Computed values

crystal  theory  remark  energy change of the surface reaction, each species adsorbed on its own [eV]
Al–O bond cleavage in adsorbed AlO on Ru(0001), leaving Al* and O*  rev-vdW-DF2  this method puts whole depositions too far uphill  -0.17